compound; symmetry; system; method; remark; result
CdMnTe2(11-20) surface; P3m1; 4.5-Å-thick slab; DFT (PBEsol); not the ground state; maximum site-projected spin moment 4.272 μ_B
GaAlN2; P3m1; -; HSE06 hybrid DFT; -; "calculated largest energy gap near the Fermi level 3.935 eV; calculated energy separation between the highest filled and lowest empty states 3.935 eV"
CaO(001) surface; -; 14.2-Å-thick slab; PBE+D4; -; IP 4.01 eV
rhombohedral perovskite LaGaO3; -; -; r2SCAN meta-GGA; doubtful: it includes the strain energy of another functional's geometry; E_form -3.01 eV atom⁻¹
GeSb2STe3; R3m; sheet, 1 layer; HSE06 hybrid DFT; -; calculated Eg 0.37 eV
B20 OsSi(001) surface; -; 4.8-Å-thick slab; DFT (PBE); -; "mean NN distance 2.445 Å; vertical distance between the film's topmost and bottommost nuclei 3.380 Å; smallest interatomic separation 2.413 Å"
ZrMoIr2Si2(100) surface; Pmn21; 3.8-Å-thick slab; DFT-LDA; -; mean density of states in a window of roughly ±0.2 eV centred on EF 0.822 states/eV per atom
InI(010) surface; Cmcm; 6.2-Å-thick slab; PBE0@PBE; -; calculated Eg 3.26 eV
HfSnSe2S2; -; freestanding sheet; LAK; -; electron affinity (EA) 6.08 eV
CrZrO3; Pnma; N-on-O substitution (NO) (2-fold site), doped with 8.33% nitrogen; r2SCAN meta-GGA; not the ground state; "calculated largest energy gap near the Fermi level 0.762 eV; calculated energy separation between the highest filled and lowest empty states 0.000 eV"
In3Al2P2As3; Cm; Cd-on-In substitution (CdIn) (next to 1 As and 3 P), sublattice concentration 1/9; PET-OMat-S+D3(BJ) (machine-learned potential); -; energy of substitution 0.70 eV
NbTiS4; P-6m2; neutral Ti vacancy (VTi), pure-element reservoirs, 24-atom supercell; DFT-LDA; doubtful: it includes the strain energy of another functional's geometry; ΔEf 5.68 eV
wurtzite MgTe; P63mc; (10-10) surface, 11.9 Å film; DFT (PBEsol); -; specific surface energy 0.33 J/m^2
Li2Fe2PAs; P4mm; Se substituting for P, 1 in 4; MACE-MPA-0 (machine-learned potential); -; energy of substitution 0.23 eV
SrCo2Ge2(101) surface; I4/mmm; 3.7-Å-thick slab; DFT (PBEsol); -; electron work function 4.63 eV
InAl2N3(11-20) surface; P3m1; 8.1-Å-thick slab; DFT (PBE); -; electron affinity (EA) 4.10 eV
Pb4Sn4S4TeSe3; R3m; -; DFT (PBEsol); -; "theoretical density 7.062 g/cc; mean NN distance 2.914 Å; a 8.423 Å; cell length c 20.62 Å; mean Se–neighbor distance (6 nearest neighbors) 3.021 Å; mean Te–neighbor distance (6 nearest neighbors) 3.083 Å"
Si5C4Ge; Cm; neutral Si vacancy (next to 3 C), 30-atom cell, from the pure elements; PET-OMat-S (machine-learned potential); -; ΔEf 0.81 eV
YSc5In2N8; R3m; neutral In vacancy (VIn) (site 2 of 2), 48-atom supercell; DFT (PBE); doubtful: the moment doesn't fit the electron count, so bands are partly filled on this k-mesh; "total spin magnetic moment of the cell 0.875 μ_B; maximum site-projected spin moment 0.086 μ_B"
As2Se3; -; freestanding sheet; DFT (PBEsol); -; "calculated largest energy gap near the Fermi level 1.354 eV; calculated energy separation between the highest filled and lowest empty states 1.354 eV"
alpha-quartz BeF2(0001) surface; P3121; 10.4-Å-thick slab; r2SCAN meta-GGA; -; IP 10.16 eV
L10 NiFe(110) surface; -; 5.2-Å-thick slab; DFT (PBEsol); -; "mean NN distance 2.444 Å; vertical distance between the film's topmost and bottommost nuclei 3.469 Å; smallest interatomic separation 2.432 Å"
IrNiSi2(110) surface; Pmm2; 6.7-Å-thick slab; DFT (PBEsol); -; "mean NN distance 2.325 Å; vertical distance between the film's topmost and bottommost nuclei 4.680 Å; smallest interatomic separation 2.245 Å"
PbSc2SnO6; R3; -; DFT-LDA; -; cell volume per atom 12.5 A^3/atom